Crystal	Space group	System	Method	Remark	Result
beta′-RuTa	-	initial structure: P4/mmm	PBE	-	density of states within about 0.2 eV of the Fermi level 1.008 states/eV per atom; mean Fermi velocity 4.797 10⁵ m/s
Ge<sub>3</sub>Pb	No. 156	-	LDA	-	density of states within about 0.2 eV of the Fermi level 0.215 states/eV per atom; mean Fermi velocity 4.225 10⁵ m/s; shear modulus (Hill average) 34.40 GPa; Young's modulus (Hill average) 85.93 GPa; elastic constant C11 103.8 GPa; elastic constant C12 35.60 GPa
AlNTi	No. 157	-	r2SCAN	-	density of states within about 0.2 eV of the Fermi level 0.346 states/eV per atom
Ag3Sn	P-6m2	-	LDA	doubtful	density of states within about 0.2 eV of the Fermi level 0.301 states/eV per atom; mean Fermi velocity 11.01 10⁵ m/s
W3Mo3B2P2	Amm2	+2% biaxial strain in the (001) plane	SCAN	-	density of states within about 0.2 eV of the Fermi level 0.521 states/eV per atom
CoNiSi2	P21	+1% uniaxial strain along [001]	LDA	-	density of states within about 0.2 eV of the Fermi level 0.389 states/eV per atom; energy relative to the unstrained cell 0.700 meV/atom; uniaxial stress, positive in tension 2.228 GPa
HfTiN	Cmmm	-	rVV10	-	density of states within about 0.2 eV of the Fermi level 0.446 states/eV per atom
CdRh<sub>2</sub>Sn	No. 225	-	PBEsol	-	density of states within about 0.2 eV of the Fermi level 0.616 states/eV per atom; mean Fermi velocity 3.793 10⁵ m/s
Bi<sub>2</sub>FeO<sub>6</sub>Ru	No. 146	-4.5% biaxial strain parallel to (0001)	PBE	-	density of states within about 0.2 eV of the Fermi level 0.620 states/eV per atom; largest spin moment on one atom 3.660 μB; energy relative to the unstrained cell 35.71 meV/atom; mean in-plane stress, positive in tension -9.716 GPa
HfPtSe<sub>2</sub>Te<sub>2</sub>	No. 10	-	r2SCAN+rVV10	-	density of states within about 0.2 eV of the Fermi level 0.219 states/eV per atom
AgAl<sub>3</sub>	No. 221	with the lattice vectors of Pt<sub>3</sub>Ag	PBEsol	-	density of states within about 0.2 eV of the Fermi level 0.336 states/eV per atom; mean Fermi velocity 12.69 10⁵ m/s; shear modulus (Hill average) 35.60 GPa; Young's modulus (Hill average) 97.63 GPa; elastic constant C11 201.9 GPa; elastic constant C12 88.68 GPa
BNbSiZr	No. 160	with the lattice vectors of ZrNbCSi	PBE	-	density of states within about 0.2 eV of the Fermi level 0.373 states/eV per atom; mean Fermi velocity 4.247 10⁵ m/s